Within DFT-HSE06, a neutral cadmium antisite on the zinc site in Mg$_{2}$CdZnTe$_{4}$ (magnesium cadmium zinc telluride) in Amm2 (48-atom supercell) is found to have an avg. 1NN radial relaxation around the defect (+ outward, − inward) of 0.143 Å and a displacement d$_{max}$ of the most displaced host atom of 0.146 Å.
Within DFT-PBEsol, Br substituting for B in AlB2-type TaB2 in P6/mmm (1 in 16) is found to have a N(E) within ~0.4 eV of E$_{F}$ of 0.296 states/eV per atom.
Indium at the aluminum position (site 2 of 7) in intermetallic WAl$_{4}$ in Cm (site fraction 1/24) was studied in DFT-PBEsol, where its N(E) within ~0.4 eV of E$_{F}$ equals 0.339 states/eV per atom.
Fluorine at the oxygen position (site 3 of 4) in BaGa$_{4}$O$_{7}$ (barium gallium oxide) in C2/c (site fraction 1/14) was studied in r2SCAN+D4 (remark: doubtful: it includes the strain energy of another functional's geometry), where its energy of substitution equals 1.16 eV.